Calculated properties

NbVB3 (space group Cmcm) by r2SCAN -> compression modulus 293 GPa